Calculated properties

formula, space group, case, theory, remark, result
the gas-phase dissociation HC3N → NCC + CH, -, parent molecule: cyanoacetylene, B2GP-PLYP-D3(BJ)//ωB97X-D3(BJ), not checked against measurements, bond dissociation energy (BDE) at 0 K 9.36 eV
SiH₃SiH₂ on Cl/Rh(111) at an Cl precoverage of 4.0 atoms/nm², -, periodic surface cell of 1.01 square nanometres, r2SCAN+rVV10//rev-vdW-DF2, the same calculation in rev-vdW-DF2 missed its lab check on clean surfaces; a bond is so stretched that an adsorbate may be little more than its pieces; an adsorbed state may be short-lived; the slab's lower magnetic state isn't used, "formation energy (reference species: SiH₄(g), H₂(g)) -4.01 eV"
H loss from adsorbed C₂H₅ to give C₂H₄* and H* on β-Mo₂N(001) with Mo/N termination, -, -, rev-vdW-DF2, -, "r(C···H) of the scissile bond in the transition structure 1.57 angstrom; ν_imag of the transition state (magnitude, slab frozen) 926 cm-1; net Bader charge of the adsorbate at the transition state -0.56 e; zero-point vibrational energy correction to the forward reaction barrier -0.14 eV"
gaseous AlBr2, -, name: aluminium dibromide, r2SCAN-D4//ωB97X-D3(BJ), not checked against measurements, vertical ionisation energy (VIE) 8.59 eV; vertical EA 1.71 eV; EA (adiabatic) 2.24 eV; vertical detachment energy (VDE) of the anion 2.74 eV
Co at the Σ13 symmetric tilt grain boundary of fcc Cu with boundary plane (320) and tilt axis [001], -, "substitutional at a Cu site 2.7 Å from the GB plane, one solute per 0.69 nm²", r2SCAN, this method missed its lab check, E_seg relative to a substitutional site in bulk Cu (negative if bound) 0.00 eV
"unsupported MgO(100) film (NaCl structure, Fm-3m, 8 cation layers)", -, "2×2 slab, coverage of 4 H₂O per 35 Å² on each face", r2SCAN on r2SCAN+rVV10 geometries, not checked against measurements, energy relative to the bulk rock salt (Fm-3m) phase and free H2O at 0 K -64.7 meV per cation
amorphous Si2N2O, -, one H2O molecule, transition-state theory on PBE0-D3(BJ) on r2SCAN+rVV10 geometries, "not checked against measurements; a learned potential made the glass; may hold only below about 10^2 Pa; for the intact gas, which may also react with the glass; uncertain by an order of magnitude or more; a real film may be far more permeable; in some cells the gas reacts beyond the saddle", "decadic logarithm of the gas permeability coefficient in mol/(m s Pa), low-concentration limit, 25 °C, median of 5 model cells -62.8"
Ir(CH2CHCHCH2)Cp adsorbed on Ir(211), -, -, detailed balance with unit sticking on optB88-vdW//rev-vdW-DF2, the same calculation in rev-vdW-DF2 missed its lab check on binding energies, log₁₀ of the desorption rate coefficient in s⁻¹ at 200 °C -27.0; log₁₀ of the desorption rate coefficient in s⁻¹ at 300 °C -19.0; log₁₀ of the desorption rate coefficient in s⁻¹ at 400 °C -13.4
gas-phase reaction HfCp2Me2 + NH3 → HfCpMe2(NH2) + CpH, -, -, ωB97M-V//PBE0-D3(BJ), not checked against measurements, enthalpy change of the reaction at 298 K 91.2 kJ mol⁻¹; G(products) − G(reactants) at 298 K and 1 bar 74 kJ mol⁻¹; G(products) − G(reactants) at 500 K and 1 bar 62 kJ mol⁻¹; G(products) − G(reactants) at 700 K and 1 bar 50 kJ mol⁻¹
InGaZnO₄ (amorphous), -, "O atom (bonded to 1 In and 2 Ga at 1.81 to 2.18 Å), quenched structure 3, no defects", r2SCAN with semicore states, such values missed their lab check; a learned potential made the glass, ¹⁷O quadrupolar coupling constant C_Q 5.52 MHz
gaseous BCl3(NCMe)⁻, -, "doublet, anion of: (acetonitrile)trichloroboron", ωB97X-D3(BJ), -, energy of zero-point vibrations 1.464 eV
otherwise clean Si₀.₅Ge₀.₅(001)-(2×1) coherently strained to Si (−2.0% strain), -, "reaction SiCl3* → SiCl2* + Cl* (decomposition of an adsorbed fragment; the group's Cl moves to a surface Si atom that is two bonds from its site, and its Si atom bonds to a surface Ge atom that is two bonds from its site) at the two atoms of one dimer (Si-SiCl3 and Si-Cl), 2.36 nm² simulation cell", r2SCAN+rVV10, one random arrangement of the alloy; the reference surface relaxed to a lower form, ZPE correction to the barrier -0.02 eV
clean NiAl(110) slab, -, "surface Ni atom (bonded to 6 Al and 4 Ni, and to N of the adsorbate; level with the adsorbate-free surface's top heavy atom) beside intact adsorbed NH2, surface concentration Γ = 1.08 nm⁻²", RPBE ΔSCF on r2SCAN+rVV10 geometries, "its lab check passed, but had no case like this", Fermi-referenced Ni 2p3/2 XPS binding energy calibrated to a single measured peak 852.51 eV; Ni 2p3/2 binding energy shift relative to the substrate peak -0.36 eV
zinc-blende GaP, F4̄3m, "H interstitial (Hᵢ), at the lowest point of the migration energy curve", HSE06, not checked against measurements, "relaxation volume in charge state -1 with the Fermi level at the valence band maximum 2.3 Å³; ΔV_rel (q = -1, E_F = E_C) 5.4 Å³"
hexagonal Al₃Y, P6₃/mmc, Y self-interstitial (Yᵢ), RPBE + transition-state theory with r2SCAN vibrations, the same calculation in r2SCAN missed its lab check on diffusion in compounds; a lower path may exist, "log10 D_defect (cm²/s) at 300 °C, in-plane (⊥ c) -15.4"
cubic Al, Fm3̄m, "freestanding 5.07 nm thick membrane with (111) surface orientation, made, 22-atomic-layer film with current flowing along [12̄1] at 300 K", PBEsol on rescaled r2SCAN geometries, not checked against measurements, ballistic conductance per unit width 81.1 G₀/nm; Sharvin conductance per unit area 1.23 ×10¹⁵ S/m²; ballistic conductance per unit area normalised by its bulk value 0.821; σ/σ_bulk in the constant relaxation time approximation with τ = τ_bulk 0.679
bare W(110), -, "I atom (bonded to Hf, and to W of the surface; one of 2 alike) of intact adsorbed HfI4, coverage 0.88 per nm²", RPBE ΔSCF on r2SCAN+rVV10 geometries, "not checked against measurements; partly dissociated, with a bond stretched by over 18%", ΔBE(I 3d5/2) vs. I bonded to Hf in HfI₄(g) (adsorbate-free surface work function Φ added) -1.53 eV
polar orthorhombic (Pca21) ZrO2 with Mg on 3.12% of the cation sites and compensating vacancies on 1.56% of the O sites, -, "(001) film at +3% biaxial strain, one quasi-random Zr31MgO63 cell, uniform polarization reversal with oxygen crossing the cation planes, through Pbcm", PBEsol, not checked against measurements, "ferroelectric switching barrier 142.5 meV per formula unit; reaction energy of polarization switching, E_final − E_initial, without dopant rearrangement 0.0 meV per formula unit; spontaneous polarization P_s (half the switched charge along c) 71.5 μC/cm²"
Si(001)-(2×1):H with non-rebonded SB steps, -, "reaction Si2H6(g) + H* → SiH3* + SiH4(g) (exchange with a surface group; the molecule's Si atom gives one of its own H atoms to the leaving group, and takes the surface's) at a surface Si atom at a step's edge, 4.73 nm² simulation cell", r2SCAN+rVV10, not checked against measurements, "transition-state energy relative to the adsorbed state 1.75 eV; apparent activation energy (TS relative to the separated reactants) 1.46 eV; E_b,rev referenced to the adsorbed products 1.79 eV; overall energy barrier including desorption (largest rise from any state to a later one) 1.75 eV"
the reaction HI* + O* → OH* + I* on Mo(110), -, -, r2SCAN+rVV10//rev-vdW-DF2, not checked against measurements, "surface reaction energy ΔE, each adsorbate in its own cell -1.49 eV"
zinc blende AlN with Cr on 50% of the cation sites, -, "stress-free, one quasi-random Al24Cr24N48 cell", PBEsol, "the same calculation in HSE06 missed its lab check; an electronic state is unsure; a structure has almost no gap, so the k-mesh may be too coarse", computed energy band gap (counting any defect levels) 0.00 eV
clean hexagonal La₂O₃(0001) surface, -, "reaction LaCl3* + PEt3(g) → LaCl3(PEt3)* at a top La atom (originally bonded to 6 O), in-plane supercell area: 1.20 nm2", r2SCAN+rVV10, not checked against measurements; a state may be metastable, energy of reaction for ligand uptake -0.60 eV
"gallium zinc oxide (amorphous, 2 Ga per 1 Zn)", -, "O atom (bonded to 2 Ga and 1 Zn; to 2 Ga and 2 Zn without the defect; 2.89 Å from the defect) at an O vacancy holding one H (charge -1; as H on metal; the missing O was bonded to 2 Ga and 1 Zn; nearest metals Ga at 1.3 Å, Ga at 2.0 Å, Zn at 2.1 Å, Ga at 3.1 Å and Ga at 3.3 Å)", LAK on r2SCAN geometries, "such values missed their lab check; a learned potential made the glass; metals trap two of the electrons, and in HSE06 such forms are almost never as stable as charge +1; the sign means little, as η is near 1", ¹⁷O quadrupolar coupling constant C_Q 4.19 MHz
gas-phase reaction GaH2(OSiMe3) → GaH + SiMe3(OH), -, -, transition-state theory on PBE0-D3(BJ), not checked against measurements, base-10 logarithm of the high-pressure limiting rate constant (in s⁻¹) at 200 °C -11.5; base-10 logarithm of the high-pressure limiting rate constant (in s⁻¹) at 300 °C -7.1; base-10 logarithm of the high-pressure limiting rate constant (in s⁻¹) at 400 °C -3.9